Calculated properties

1T-TaS₂ [P-3m1] by LDA (VWN) => D(E) averaged from about 0.4 eV below to about 0.4 eV above E_F 0.472 states/eV per atom
Rh₃Ir [P6₃/mmc] by WC => D(E) averaged from about 0.4 eV below to about 0.4 eV above E_F 1.529 states/eV per atom
La₂NiPtCu₄ [Pc], 2/2 superlattice by PBEsol => D(E) averaged from about 0.4 eV below to about 0.4 eV above E_F 0.521 states/eV per atom
Ti₂GaC [R3m] by HSE06 => D(E) averaged from about 0.4 eV below to about 0.4 eV above E_F 0.268 states/eV per atom
La2AlFeO6 [Fm-3m], 1 + 1 superlattice by PBEsol+SOC (remark: doubtful: the run may have ended in a false, metastable or unconverged electronic or spin state) => D(E) averaged from about 0.4 eV below to about 0.4 eV above E_F 0.511 states/eV per atom, highest spin moment of any atom 2.891 μB, maximum absolute local orbital moment 0.097 μB
Ir₂SnGe [Pbcm], 2/2 superlattice by PBEsol => D(E) averaged from about 0.4 eV below to about 0.4 eV above E_F 0.368 states/eV per atom
SnTeSe [P3m1], 3/3 superlattice by optPBE-vdW => D(E) averaged from about 0.4 eV below to about 0.4 eV above E_F 0.420 states/eV per atom
WCr2 [Fd-3m] by vdW-DF-cx => D(E) averaged from about 0.4 eV below to about 0.4 eV above E_F 1.299 states/eV per atom
SnSi₂Ge₂C [Pc], 2/2 superlattice by HSE06 => D(E) averaged from about 0.4 eV below to about 0.4 eV above E_F 0.082 states/eV per atom
LuScNi2Al4 [C2/m], 2 + 2 superlattice by PBEsol => D(E) averaged from about 0.4 eV below to about 0.4 eV above E_F 0.444 states/eV per atom
ScGaGeTe [P2/m], 1/1 superlattice by WC => D(E) averaged from about 0.4 eV below to about 0.4 eV above E_F 0.439 states/eV per atom
CoPb₂ [I4/mcm] by HISS => D(E) averaged from about 0.4 eV below to about 0.4 eV above E_F 0.437 states/eV per atom
LaZrScSi [Amm2], 1 + 1 superlattice by r2SCAN+D3(BJ) => D(E) averaged from about 0.4 eV below to about 0.4 eV above E_F 1.129 states/eV per atom
L21 FeCo₂Ge by PBEsol+SOC => D(E) averaged from about 0.4 eV below to about 0.4 eV above E_F 1.124 states/eV per atom, highest spin moment of any atom 2.796 μB, maximum absolute local orbital moment 0.071 μB
D019 WIr₃ by PBEsol => D(E) averaged from about 0.4 eV below to about 0.4 eV above E_F 0.553 states/eV per atom
Ti₂Pt₂CuPdAu₂ [P-4m2], 1/1 superlattice by LDA => D(E) averaged from about 0.4 eV below to about 0.4 eV above E_F 0.626 states/eV per atom